Computed values

With TPSS, we obtain for a neutral Cd vacancy in CdMg3O4 [Pm] (32-atom cell, from the pure elements) (remark: doubtful: it includes the strain energy of another functional's geometry) a ΔE<sub>f</sub> of 4.8 eV. Calculations on a GeHfTe<sub>4</sub>(110) slab [No. 36] (3.8 Å film) with DFT-PBE yield a ⟨d<sub>NN</sub>⟩ of 2.695 angstrom, a slab thickness d between the centres of the outermost atoms of 4.444 angstrom and a shortest interatomic distance d<sub>min</sub> of 2.622 angstrom. Calculations on a Mo substitutional on Mn in Mn<sub>2</sub>Si<sub>2</sub>Sm [No. 139] (under -3% of biaxial strain in the (001) plane (on the ordered crystal's own axes), 10% Mo) with DFT-PBEsol (remark: doubtful) yield a density of states N(E) averaged over approximately E<sub>F</sub> ± 0.4 eV of 1.694 states/eV per atom and a near-E<sub>F</sub> spin polarization of 69.10 %. Calculations on the (101) surface of Ni2TlS2 [I4/mmm] (10.7 Å film) with PET-MAD-S 1.6 (machine-learned potential) yield a surface energy γ of 0.4 J m⁻². Calculations on a sheet of graphite (C) [P63/mmc] (2 layers) with rev-vdW-DF2 yield a cleavage energy of 0.4 J m⁻². Calculations on a nanosheet of lead(II) bromide (PbBr<sub>2</sub>) [No. 62] (2 layers) with rev-vdW-DF2 yield a cleavage energy of 0.2 J m⁻². With DFT-PBEsol, we obtain for a nanosheet of Al<sub>4</sub>S<sub>2</sub>SeTe (remark: doubtful) an ionisation energy of 5.3 eV. With DFT-PBE, we obtain for a Pb<sub>2</sub>SeSnTe<sub>2</sub>(10-10) slab [No. 164] (7.8 Å film) a CBM depth below vacuum of 4.0 eV. With HSE06@PBE, we obtain for a Rb substitutional on Cs in lithium cesium sulfate (CsLiSO<sub>4</sub>) [No. 173] (1 in 4) a calculated widest gap in the density of states around E<sub>F</sub> of 7.112 eV and a calculated electronic gap between occupied and empty levels of 7.112 eV. Calculations on SSe<sub>5</sub>Zn<sub>6</sub> [No. 1] with DFT-PBEsol yield a unit-cell edge length a of 3.942 angstrom, a unit-cell parameter b of 6.475 angstrom and a lattice constant c of 10.43 angstrom. Calculations on BrCs<sub>4</sub>I<sub>3</sub> [No. 221] with PET-OMat-S (machine-learned potential) yield a modulus of rigidity (Hill average) of 4.11 GPa, an isotropic Young's modulus in the Voigt–Reuss–Hill (VRH) scheme of 10.71 GPa, a ΔE<sub>mix</sub> vs. Fm-3m CsI and Fm-3m CsBr of 9.126 meV per atom, a Poisson's ratio (Voigt–Reuss–Hill average) of 0.303, a longitudinal wave velocity of the polycrystalline aggregate of 2.033 km/s and a polycrystalline transverse sound velocity of 1.080 km/s. Calculations on a PtRb<sub>2</sub>S<sub>2</sub>(100) slab [No. 71] (7.4 Å film) with DFT (LDA) yield an E<sub>vac</sub> − E<sub>F</sub> of 3.1 eV. Calculations on a nanosheet of GeP<sub>3</sub>Si<sub>2</sub> with PBEsol+D3 (remark: doubtful: the result may have an error that comes from the set-up or the analysis) yield an ionisation energy of 5.7 eV. Calculations on an AlGaPSb(11-20) slab [No. 156] (4.1 Å film) with DFT-PBE yield a ⟨d<sub>NN</sub>⟩ of 2.398 angstrom, a slab thickness d between the centres of the outermost atoms of 3.015 angstrom and a shortest interatomic distance d<sub>min</sub> of 2.314 angstrom. With DFT-PBE, we obtain for a beta-gallium(III) selenide(010) slab (17.5 Å film) a calculated E<sub>g</sub>^dir of 1.306 eV. Experiment gives bulk Ga2Se3 (β, Cc) a band gap of 1.98 eV (300 K, electrical). With PET-OMAD-S+D3(BJ) (machine-learned potential), we obtain for InGaSSe [R3m] a modulus of rigidity (Hill average) of 17.87 GPa, an isotropic Young's modulus in the Voigt–Reuss–Hill (VRH) scheme of 45.64 GPa, a C11 of 88.01 GPa, a C12 of 29.73 GPa, a C13 of 17.25 GPa and a C33 of 36.36 GPa.